The (C<sub>Si</sub> + N<sub>i</sub>) complex in silicon (charge 0, spin 1/2, about C1 symmetry, nucleus: Si with 4 Si at 2.35 to 2.37 Å, 5.09 Å from the atom with the most spin) was studied in r²SCAN on HSE06 geometries (remark: the isotropic part lacks core polarization), where its isotropic ²⁹Si hyperfine parameter A<sub>iso</sub> equals -35.8 MHz and its ²⁹Si dipolar hyperfine coupling T (A∥ = a<sub>iso</sub> + 2T) equals -1.95 MHz.

a Pca2_1 HfO<sub>2</sub> (001) slab in vacuum (12 cation layers) (polar c axis, bare surfaces, positive and negative faces defined by the polarization before relaxation) was studied in r²SCAN+rVV10 (remark: not checked against measurements; the film left that phase as it relaxed, and what it became depends on the search; the phase may yet survive in DFT; a lower form may have been missed), where its mean bond length in cation plane 7 from the P+ surface equals 2.122 Å, its mean bond length in cation plane 8 from the P+ surface equals 2.122 Å, its mean bond length in cation plane 9 from the P+ surface equals 2.121 Å, its mean bond length in cation plane 10 from the P+ surface equals 2.118 Å, its mean bond length in cation plane 11 from the P+ surface equals 2.086 Å and its mean bond length in cation plane 12 from the P+ surface equals 2.032 Å.

the gas-phase reaction BMe2(iPr) → BHMe2 + propene was studied in ωB97M-V//PBE0-D3(BJ) (remark: not checked against measurements), where its reaction enthalpy change, ΔH<sub>rxn</sub> (298 K) equals 121.4 kJ/mol, its reaction Gibbs free energy at 298 K and 1 bar equals 72 kJ/mol, its reaction Gibbs free energy at 500 K and 1 bar equals 37 kJ/mol and its reaction Gibbs free energy at 700 K and 1 bar equals 2 kJ/mol.

beryllium-doped wurtzite ZnO (25% of cation sites) ((0001) film, in-plane biaxial strain -1%, a single quasi-random Zn<sub>36</sub>Be<sub>12</sub>O<sub>48</sub> configuration) was studied in LDA (remark: not checked against measurements), where its longitudinal acoustic velocity along c (open circuit) equals 7.24 km s⁻¹.

Within r2SCAN, an O atom (bonded to 4 In; 3.37 Å from the defect) at interstitial H (charge -1; as H on metal; nearest metals Zn at 1.7 Å, Zn at 1.8 Å, In at 2.2 Å, Zn at 3.3 Å and Zn at 3.3 Å) in a-In-Zn-O (cation ratio In:Zn = 1:1) (remark: such values missed their lab check; a learned potential made the glass; usually not the lowest form at this charge; includes a lasting rearrangement of the glass) is found to have a ¹⁷O C_Q of 1.41 MHz and an EFG tensor asymmetry of 0.51.

Y on Al's site in wurtzite AlN (space group P63mc) (charge 0, atom: N with 3 Al at 1.85 to 1.86 Å and 1 Y at 2.16 Å, 2.2 Å from the defect) was studied in r2SCAN, where its ground-state Bader charge of N equals -2.27 e and its Δq<sub>Bader</sub>(N) relative to the pristine bulk equals 0.13 e.

Within unimolecular rate theory on ωB97M-V//PBE0-D3(BJ), gaseous Al(CH3CH(CH2)CH3)2Cp (10 Pa in 100 Pa N<sub>2</sub>) (remark: this method missed its lab check on main-group rates) is found to have a log10 of the total rate of unimolecular breakdown in one step, in s⁻¹, at 100 °C of -6.6, a log10 of the total rate of unimolecular breakdown in one step, in s⁻¹, at 200 °C of -2.4, a log10 of the total rate of unimolecular breakdown in one step, in s⁻¹, at 300 °C of 0.4, a log10 of the total rate of unimolecular breakdown in one step, in s⁻¹, at 400 °C of 2.4 and a T(k<sub>tot</sub> = 0.01 s⁻¹) for one-step unimolecular decomposition of 210 °C.

Within LAK on r²SCAN geometries, an O atom (bonded to 1 In and 2 Ga at 1.86 to 2.14 Å) in amorphous InGaZnO4 (cooled at 270 K/ps) (defect-free, quenched sample 2) (remark: such values missed their lab check; a learned potential made the glass) is found to have a ¹⁷O C_Q of 4.90 MHz.

The (Al<sub>Si</sub> + H<sub>i</sub>) complex in β-silicon nitride (space group P6<sub>3</sub>/m) (charge state 0) was studied in r2SCAN, where its Bader partial charge q on one nitrogen atom lying 2.9 Å from the defect center equals -2.31 e, its Bader partial charge q on one nitrogen atom lying 3.3 Å from the defect center equals -2.31 e, its 2-atom average of the Si net atomic charge (Bader) at 3.3 Å from the defect center equals 3.08 e, its Bader partial charge q on one silicon atom lying 3.6 Å from the defect center equals 3.09 e, its Bader partial charge q on one silicon atom lying 3.7 Å from the defect center equals 3.09 e and its Bader partial charge q on one silicon atom lying 3.9 Å from the defect center equals 3.09 e.

the dissociation of SiHOCH(CH<sub>2</sub>N(CH<sub>3</sub>)<sub>2</sub>)(CH<sub>3</sub>)* into dmap* and SiH* on the Si-terminated NiSi<sub>2</sub>(111) surface (dmap: 1-dimethylamino-2-propoxide) was studied in r²SCAN+rVV10//rev-vdW-DF2 (remark: the same calculation in rev-vdW-DF2 missed its lab check), where its intrinsic activation energy of the surface step, from the adsorbed reactant equals 0.20 eV.

the NH<sub>3</sub>⁺ + Cu⁻ ion-pair channel in gas-phase electron–Cu(NH<sub>3</sub>) collisions was studied in ωB97M-V//ωB97X-D3(BJ) (remark: not checked against measurements), where its reaction threshold energy from thermochemistry at 0 K equals 9.54 eV.

TiBr<sub>4</sub> adsorbed on the hydroxylated (0001) surface of α-Al<sub>2</sub>O<sub>3</sub>, with 15.3 bridging OH groups per nm² (molecular adsorption, coverage 0.73 nm⁻²) was studied in rev-vdW-DF2//r²SCAN+rVV10 (remark: not checked against measurements), where its energy of adsorption, negative when adsorption is favorable equals -1.29 eV.

Within scalar-relativistic Hartree-Fock, an isolated pair of neutral Ni and Br atoms (lowest electronic state found, relative to the separate atoms) (remark: not checked against measurements) is found to have an interaction energy at a separation of 0.25 Å of 10023.9 eV, an interaction energy at a separation of 0.3 Å of 6628.0 eV, an interaction energy at a separation of 0.35 Å of 4386.3 eV, an interaction energy at a separation of 0.4 Å of 2997.7 eV, an interaction energy at a separation of 0.45 Å of 2134.4 eV and an interaction energy at a separation of 0.5 Å of 1569.9 eV.

dissociative electron attachment to gas-phase IrBr<sub>3</sub> yielding IrBr<sub>2</sub>⁻ + Br was studied in CCSD(T)//ωB97X-D3(BJ) (remark: not checked against measurements), where its reaction threshold energy from thermochemistry at 0 K equals -1.16 eV.

Within HISS, an O vacancy near the interface of amorphous HfO2 on amorphous In3GaZn2O8 (1.2 Å into the amorphous In3GaZn2O8 from interface 1) (remark: one site in one model; one charge is only metastable; the glass itself may hold the carrier; the defect moves or rebonds away from this site; a lower structure may be missing; the same calculation in HSE06 missed its lab check) is found to have an ε(+2/+1) − E<sub>VBM</sub>, a-In<sub>3</sub>GaZn<sub>2</sub>O<sub>8</sub> of 3.54 eV.

the gas-phase ion-pair formation e⁻ + GaMe(tBu) → Ga(tBu)⁺ + CH3⁻ + e⁻ was studied in ωB97M-V//ωB97X-D3(BJ) (remark: not checked against measurements), where its reaction threshold energy from thermochemistry at 0 K equals 8.19 eV.

An ordered monolayer of the carboxylic acid C3H6O2 (R-COOH → RCOO* + ½ H2, R = ethyl) on pristine Cu(111) (1-molecule cell, 3.64 molecules/nm²) was studied in optB88-vdW on rev-vdW-DF2 geometries (remark: this kind of calculation missed its lab check; such changes were mostly too negative; noisy by about 0.05 eV), where its WF shift vs. uncoated substrate equals -0.95 eV.

AlH(CH<sub>3</sub>)<sub>2</sub>Cl* → AlH(CH<sub>3</sub>)<sub>2</sub>* + Cl* on Al/Ir-terminated IrAl(110) was studied in rev-vdW-DF2, where its TS Al···Cl distance (bond cleavage) equals 2.97 Å, its ν‡ (magnitude of the imaginary frequency, fixed slab) equals 60 cm^-1, its q<sub>Bader</sub>(ads) at the TS equals 0.21 e and its ZPE correction to E<sub>a</sub>,fwd equals -0.02 eV.

Within BEEF-vdW on rev-vdW-DF2 geometries, an ordered monolayer of the phosphonic acid C12H24F3O3P (R-PO(OH)2 → RPO3H* + ½ H2, R = 12,12,12-trifluorododecyl) on bare Ru(0001) (4.54 molecules per nm², 2 per cell) (remark: this kind of calculation missed its lab check; such changes were mostly too negative) is found to have a WF shift vs. uncoated substrate of -0.96 eV.

Within r²SCAN + a Boltzmann size-effect model, ZrSi2-type LuGe<sub>2</sub> (monocrystalline with (010) top facet, current flow in the plane of that facet and normal to [001], zero surface specularity) (remark: not checked against measurements; its bulk resistivity comes from a calculation that missed its lab check) is found to have a resistivity of a 5 nm wide square wire at 295 K of 47.9 μΩ cm, a resistivity of a 10 nm wide square wire at 295 K of 34.2 μΩ cm and a resistivity of a 20 nm wide square wire at 295 K of 27.7 μΩ cm.

the gas-phase dissociation HfCpF2⁺ → HfCpF⁺ + F was studied in ωB97M-V//ωB97X-D3(BJ) (remark: not checked against measurements), where its dissociation energy (T = 0 K) equals 6.53 eV.

The reaction [C5H7O2]* + HfCl4 → Cl* + [C5H7O2]HfCl3* at a full inhibitor layer of acetylacetone (enol) (bound by Hacac → C5H7O2* + ½ H2; 3.4 per nm²), less one molecule per cell, on bare (100) face of TiN (surface cell area 1.78 nm²) was studied in r²SCAN+rVV10 (remark: not checked against measurements; from a constrained structure, not a true saddle; the top may be a constrained point on the way into the layer), where its energy of the transition state with respect to the separated reactants equals -0.61 eV.

Within PBEsol on r²SCAN geometries, Bi_Pd in a-Pd<sub>78</sub>Cu<sub>6</sub>Si<sub>16</sub> (avg. over sites) (remark: the same calculation in r2SCAN missed its lab check; a learned potential made the glass; only 1 site gave a value; sites were chosen for an easy hop of the host's atom) is found to have a difference in vacancy-mediated diffusion activation energy from Pd self-diffusion, taken as barrier difference less vacancy binding energy of -0.14 eV.

Within r²SCAN ΔSCF on r²SCAN+rVV10 geometries, a surface C atom (bonded to 3 Si; level with the surface's top heavy atom; one of 8 alike) of bare 4H-SiC(11-20) is found to have a C 1s core ionization energy (vacuum-level reference, calibrated using one measured peak) of 287.25 eV, a XPS chemical shift of C 1s from the substrate component of -0.55 eV, an initial-state part of BE(C 1s) − BE(substrate C 1s) of -0.44 eV and a final-state contribution to the C 1s core-level shift relative to the substrate peak of -0.11 eV.

Within r²SCAN+rVV10, zinc blende ZnO with Ca on 25% of the cation sites (stress-free, one quasi-random Zn36Ca12O48 cell) is found to have a cell volume divided by the number of cation sites of 25.67 Å3.

Within transition-state theory on optB88-vdW//r²SCAN+rVV10, the reaction O-H* + MoO2(acac)2 → O-MoO(OH)(acac)2* (MoO2(acac)2 = bis(acetylacetonato)dioxomolybdenum) on OH-terminated amorphous Ta<sub>2</sub>O<sub>5</sub> (4.7 OH nm⁻²) (1.27 nm² supercell, gas pressure 10 Pa) (remark: r2SCAN+rVV10 missed its lab check on sticking probabilities; one patch of a glass that a learned potential made; the product can fall back, so it assumes a further step that takes 1 s; the slab has a lower form; with estimated vibrations) is found to have a log10 of the site-normalised net rate (s⁻¹) at 150 °C, parallel reactions not considered of -11.6, a log10 of the site-normalised net rate (s⁻¹) at 250 °C, parallel reactions not considered of -9.5, a log10 of the site-normalised net rate (s⁻¹) at 350 °C, parallel reactions not considered of -9.5 and a log10 of the site-normalised net rate (s⁻¹) at 450 °C, parallel reactions not considered of -10.7.

Within r²SCAN-D4//ωB97X-D3(BJ), the reaction RuH(PF<sub>3</sub>)<sub>3</sub>(g) + e⁻ → RuH(PF<sub>3</sub>)<sub>2</sub>(g) + PF<sub>3</sub>⁺(g) + 2e⁻ (remark: not checked against measurements) is found to have a reaction threshold energy from thermochemistry at 0 K of 12.81 eV.

Within r²SCAN+rVV10, the reaction Si-O + HBr → Si-Br + H-O of one molecule with one Si-O bond in organosilicate glass (SiCOH) with two methyl groups to three Si (modelled as Si27C18O45H54) (at one 1.62 Å bond picked as typical, with the attacked Si bonded to 4 O, and the leaving O to 2 Si at an angle of 139° to the bond, at the transition state) (remark: the glass is a bond-switching model) is found to have a Bader atomic charge Q of the attacked silicon centre of 3.18 e, a net atomic charge of the leaving O from Bader analysis of -1.54 e, a Bader charge on the Br atom of the molecule of -0.66 e and a Bader charge on the transferred H atom of 0.63 e.

Within HSE06, a N<sub>i</sub> center in ordered Hf<sub>0.5</sub>Zr<sub>0.5</sub>O<sub>2</sub> (space group P2<sub>1</sub>) (ordered phase of the alloy) (remark: a lower state may be missing; the host's gap may be too narrow; this method missed its lab check) is found to have a (1-/3-) charge transition level above the VBM of 3.37 eV and a (1-/3-) charge transition level below the CBM of 2.38 eV.

Within harmonic transition-state theory on RPBE//rev-vdW-DF2, the dissociation of cyclo[CH<sub>2</sub>CH<sub>2</sub>CH<sub>2</sub>CH<sub>2</sub>CH<sub>2</sub>CH]* into cyclo[CH<sub>2</sub>CH<sub>2</sub>CH<sub>2</sub>CH<sub>2</sub>CHCH]* and H* on the Si-terminated (112) surface of tetragonal MoSi<sub>2</sub> is found to have a log10(k<sub>f</sub>/s⁻¹) at 200 °C of -5.1, a log10(k<sub>f</sub>/s⁻¹) at 300 °C of -1.9, a log10(k<sub>f</sub>/s⁻¹) at 400 °C of 0.4 and a base-10 logarithm of the per-site reverse rate constant in s⁻¹ at 300 °C and unit coverages of 0.9.

Within CCSD(T)//ωB97X-D3(BJ), dissociative electron attachment to gas-phase CaI<sub>2</sub> yielding CaI⁻ + I (remark: not checked against measurements) is found to have a reaction threshold energy from thermochemistry at 0 K of 2.21 eV.

CsCl-type IrGa (structure optimized with r2SCAN) was studied in HSE06, where its ballistic-limit conductance per cross-sectional area, current crossing the (001) plane equals 0.371 ×10¹⁵ S/m², its ballistic-limit conductance per cross-sectional area, current crossing the (110) plane equals 0.356 ×10¹⁵ S/m² and its ballistic-limit conductance per cross-sectional area, current crossing the (111) plane equals 0.356 ×10¹⁵ S/m².